formula & system & method & remark & E_ads (negative for stable adsorption) [eV] \\
\hline
SiH2(NHtBu)2 adsorbed on amorphous SiO2 with 4.1 OH per nm² & non-dissociative adsorption, θ = 0.69 nm⁻² & RPBE-D3//r2SCAN+rVV10 & the same calculation in r2SCAN+rVV10 missed its lab check; one small patch, and a learned potential made the glass; the surface is metastable, as it has a lower form & -1.22 \\